First-principles data

HSE06+D3(BJ) gives C7H4Br2O (space group P21/m, #11) a calculated band gap Eg of 2.76 eV.
HISS gives La2Au6Si (space group P-3m1, #164) (remark: without LO-TO splitting) an ω_max(Γ) of 215 cm-1.
HSE06 predicts that KCdPS4 (space group I-4, #82) has a calculated band gap Eg of 3.85 eV.
WC predicts that Al4N2AsSb (space group P-4m2, #115) has a calculated band gap Eg of 0.00 eV.
BLYP gives Ag3TlHfS4 (space group P-43m) a formation energy per atom of -0.75 eV per atom.
PBEsol predicts that TaNi4Al3 (space group P4/mmm, #123) has a formation energy per atom of -0.56 eV per atom.
revPBE0 predicts that BaLaS2F (space group P4/nmm) has a calculated lowest direct band-gap energy E_dir of 2.103 eV.
r²SCAN gives Cd3ZnS4 (space group R-3m, #166) (at 12 GPa) a calculated lowest direct band-gap energy E_dir of 0.578 eV.
PBEsol predicts that PtRuGeSi (space group Pm, #6) has an electronic density of states near the Fermi level (within about 0.2 eV) of 0.146 states/eV per atom.
r2SCAN+D3(BJ) gives N2S3O2 (space group C2/c, #15) a calculated lowest direct band-gap energy E_dir of 1.706 eV.
BEEF-vdW gives Na2LiAu3C6 (space group R32, #155) a hole effective mass mh* harmonically averaged over directions of 0.953 m_0 and an optical transition energy (median) of 5.057 eV.
MS0 predicts that Hf4CB (space group I41md, #109) (in the Hf4CN lattice) has an electronic density of states near the Fermi level (within about 0.4 eV) of 0.702 states/eV per atom.